DFT results

[GGA-PBEsol] Cd₂Zn₆S₅Se₃ (P3m1), +1.5% biaxial strain in the (11-20) plane, other dimensions held: hole mass (harmonic mean over directions) = 0.354 m_e, energy relative to the unstrained cell = 4.249 meV/atom, mean in-plane stress, positive in tension = 2.257 GPa
[PBE0] In₂PAs (P4̄m2): computed smallest direct gap = 1.433 eV
[GGA-PBEsol] L11 NiCu (R-3m) (remark: doubtful): net moment = 0.05 μB/atom
[GGA-PBE] AgBiV₄O₁₂ (P1̄): lattice constant a = 5.670 Å, lattice constant b = 7.287 Å, lattice constant c = 7.311 Å, density = 4.196 g/cm³, mean distance to the nearest neighbour = 1.792 Å, shortest distance from V to its first shell of neighbours = 1.629 Å
[SevenNet-0+D3(BJ) (machine-learned potential)] Sn₅S₃Se₇ (P3m1) (remark: without LO-TO splitting): top optical phonon = 286 cm-1
[GGA-PBEsol] K₂MnS₂ (Ibam), +1.6% uniaxial strain along [100], other dimensions held: mean electron mass = 4.00 m_e
[GGA-PBE] tungsten(IV) sulfide, free-standing 2D crystal, +1.2% biaxial strain in its plane: electron affinity = 4.00 eV
[MACE-MPA-0+D3(BJ) (machine-learned potential)] magnesium titanium trioxide (P4mm): energy of formation = -2.91 eV/atom; vs observed: MgTiO3 (R-3): formation enthalpy = -1576.2 kJ/mol
[GGA-PBEsol] Hf₂CoNi₃Si₄ (C222): longest distance from Co to its first shell of neighbours = 2.230 Å
[GGA-PBE] WReO₆ (P4/mmm), at 12 GPa: density of states within about 0.2 eV of the Fermi level = 0.162 states/eV per atom
[GGA-PBEsol] CsGe3P3 (Pmc21) (remark: doubtful: it includes the strain energy of another functional's geometry): energy of formation = -0.20 eV/atom
[r²SCAN] Sc2InN3 (Immm), -3.6% uniaxial strain along [100]: lowest optical phonon at the zone centre (negative if imaginary) = 151.3 cm⁻¹, mean electronic relative permittivity = 8.333, long-wavelength refractive index (mean over directions) = 2.887